DFT results

Task: estimate the HSE result for ordered Mg0.25Hg0.25Zn0.5S (space group R3m).
Answer: minimum optical phonon frequency ω_min at the Γ point (imaginary modes negative) 34.27 cm-1

Task: estimate the r²SCAN result for FeCr2SnO6 (space group R3).
Answer: volume per atom 10.5 Å3/atom

Q: What does LAK give for Mo2C (space group P-3m1)?
A: The electronic density of states near the Fermi level (within about 0.2 eV) is 0.487 states/eV per atom and the average vF is 6.304 10⁵ m/s.

Task: estimate the r²SCAN result for La5YMo2O12 (space group P1) (remark: not the ground state).
Answer: net spin moment 0.30 μ_B/atom

Q: What does r²SCAN give for ordered Cd0.25Hg0.75Te (space group P-4m2)?
A: The heat of formation is -0.29 eV/atom.

Task: estimate the HSE result for BaCdBO3F (space group P-6) (at the lattice parameters of BaZnBO3F).
Answer: computed Eg (direct) 5.471 eV

Task: estimate the revM11 result for Al2BPAs2 (space group P3m1) (under an applied pressure of 12 GPa).
Answer: computed bandgap 5.39 eV

Task: estimate the GGA-PBEsol result for YScAu4 (space group C2/m).
Answer: average of the 10 shortest interatomic distances from the Au site 2.942 Å